Calculated properties

| crystal | symmetry | case | method | remark | B_0 [GPa] |
|---|---|---|---|---|---|
| Cd5ZnTe4Se2 | Cm | - | PET-OMat-S (machine-learned potential) | - | 38 |
| KAuSe | Cmcm | - | DFT (PBEsol) | - | 15 |
| CuNbF6 | Fm-3m | - | DFT (PBEsol) | - | 52 |
| CaMgFe4O6 | C2/m | - | HSE06 hybrid DFT | doubtful: the cell is unstable against strain in DFT | 154 |
| Zn2SnSeS3 | Cm | - | PET-OMat-S (machine-learned potential) | - | 34 |
| FeCoAl2 | Fm-3m | at 15 GPa | PET-OMAD-S (machine-learned potential) | - | 250 |
| BaSr4O5 | C2/m | - | rigid-ion Morse (force field) | - | 71 |
| AlIn3AsSb3 | Cm | - | PET-OMat-S (machine-learned potential) | - | 42 |
| CsLiS | P4/nmm | - | PET-OMAD-S (machine-learned potential) | - | 22 |
| Mo2WAl | P4/mmm | - | r2SCAN meta-GGA | - | 235 |
| B2 RhY | Pm-3m | - | DFT (PBEsol) | - | 122 |
| TaNb5C6 | P-6 | - | DFT (PBEsol) | - | 262 |
| KLi2LaP2 | P-3m1 | - | PET-OMat-S+D3(BJ) (machine-learned potential) | - | 40 |
| Sr3VPO8 | R3m | - | HSE06 hybrid DFT | - | 87 |
| Ti2N2O | Cmc21 | - | PET-OMAD-S (machine-learned potential) | - | 101 |
| Mn2Ga2Ge | P-3m1 | - | HSE06 hybrid DFT | doubtful | 57 |
| Cs2Cu2SSe | Amm2 | - | MACE-MPA-0+D3(BJ) (machine-learned potential) | - | 19 |
| wolframite-type MgMoO4 | P2/c | - | DFT (PBEsol) | - | 137 |
| Cu4Zn2Si2Se7S | Pm | - | PET-OMAD-S (machine-learned potential) | - | 71 |
| Co2SiGe3 | Pn-3m | - | DFT (PBEsol) | - | 151 |
| FeCu4In | F-43m | - | DFT (PBEsol) | not the ground state | 139 |
| SrBa2Zn2Ga2 | R-3m | - | DFT (PBEsol) | - | 18 |
| Bi2Se2IBr | Pm | - | DFT-LDA | - | 23 |
| Ta2TiSi2C5 | P3m1 | - | PET-OMAD-S (machine-learned potential) | - | 197 |